Computed values

Within PET-OMat-S (machine-learned potential), an antimony dopant on a zinc site (SbZn) (site 1 of 2) in CdS3Zn2 (R3m, No. 160) (substituted fraction x = 1/8) is found to have a substitution energy of 2.93 eV.
A selenium dopant on a phosphorus site (SeP) in paraelectric PS3Sn (substituted fraction x = 1/8) was studied in GGA-PBEsol, where its net spin moment of the cell equals 1 μB and its largest spin moment on one atom equals 0.284 μB.